orthorhombic InCd2KSe2S2 in Fmm2; HSE06; calculated E_gap: 1.89 eV